First-principles data

crystal  system  functional  quadrupole interaction constant eQV_zz/h for zirconium-91 [MHz]  EFG asymmetry (V_xx − V_yy)/V_zz  ∫(ρ↑ − ρ↓) dV over the atom's Voronoi cell [electrons]  s contribution to the site's PAW-sphere spin magnetisation [electrons]  p contribution to the site's PAW-sphere spin magnetisation [electrons]  d-orbital spin population in the atom's PAW sphere [electrons]
monoclinic O2Zr  N-Y pair (N_{O}–Y_{Zr}), charge +1, spin 1/2, on the O site with 3 Zr at a mean 2.09 Å, about C1 symmetry, nucleus: Zr with 7 O at 2.04 to 2.30 Å, 3.14 Å from the atom with the most spin  DFT-HSE06  -36.2  0.70  0.011  0.003  0.001  0.006